First-principles data

When a free-standing (010) film of 6 cation layers cut from non-polar orthorhombic (Pbcn) HfO2 (indexed on a 4.9 × 5.7 × 5.2 Å cell, with 2 H2O taken up on each face per 25 Å² cell) is calculated with r2SCAN+rVV10 (remark: not checked against measurements), the bulk energy of the parent phase with respect to monoclinic P21/c bulk is 120.4 meV per cation.